According to PBEsol on HSE06 geometries, a Ga vacancy defect complexed with a substitutional Be impurity at the Ga site in gallium nitride GaN (charge -2, spin 1, about C1 symmetry, nucleus: Ga with 4 N at 1.93 to 1.97 Å, 1.93 Å from the atom with the most spin) has a nuclear quadrupole coupling constant (NQCC) of gallium-69 of -12.7 MHz and a net spin within the atom's Voronoi cell of 0.001 electrons.